- bismuth copper oxysulfide (P4/nmm): MS-B86bl formation energy -0.53 eV/atom
- Rb2NaInF6 (I4/m), +3.6% biaxial strain in the (110) plane: DFT-HSE06 calculated band gap 7.55 eV
- CdZnMg4S6 (C2/m): PBEsol+D3(BJ) calculated band gap 1.53 eV
- AlZnBO4 (I-4), P = 4 GPa: r²SCAN+D3(BJ)-ATM mean electronic relative permittivity 2.978, long-wavelength refractive index (mean over directions) 1.726, birefringence (extraordinary less ordinary index) -0.005
- ordered In0.6Al0.4Sb (Imm2): PET-MAD-S 1.6+D3(BJ) (machine-learned potential) formation energy -0.21 eV/atom
- CsLi2Cl3 (Immm): DFT-PBEsol lowest optical phonon at the zone centre (negative if imaginary) 57.88 cm⁻¹
- ordered W0.5Mo0.5Ru2Cu (Amm2): DFT-HSE06 (remark: doubtful: it includes the strain energy of another functional's geometry) formation energy 0.13 eV/atom
- RhPd5V2 (I4/mmm): DFT-PBEsol volume 14.0 Å³/atom